## wurtzite gallium(III) nitride in #186, titanium in an interstitial position (Ti(i)), charge +3, spin 1/2, about Cs symmetry, nucleus: Ga with 4 N at 1.84 to 2.04 Å and 1 Ti at 2.51 Å, 2.51 Å from the atom with the most spin, mean of 2 alike
HSE06 results
quadrupole coupling eQVzz/h of ⁶⁹Ga: -51.3 MHz
field-gradient asymmetry η: 0.35
net spin on the atom (in its Voronoi cell): 0.005 electrons
net s spin on the atom (in its PAW sphere): -0.001 electrons
net d spin on the atom (in its PAW sphere): 0.003 electrons